## HfNb2Mo (No. 216), hafnium-site tantalum, 1/8 substitution
HSE06 results
remark: doubtful: it includes the strain energy of another functional's geometry
substitution energy: -0.67 eV

## La3Ir7Pt2 (No. 12), lanthanum-site cerium (16-fold site), 1/9 substitution
r2SCAN results
substitution energy: -0.39 eV

## Mn2CoB2 (No. 65), cobalt-site aluminum, 1/6 substitution
PBEsol results
substitution energy: -0.42 eV

## ordered chalcopyrite zinc tin diphosphide, tin-site yttrium, 1/8 substitution
vdW-DF3-opt1 results
remark: doubtful: it includes the strain energy of another functional's geometry
substitution energy: -0.60 eV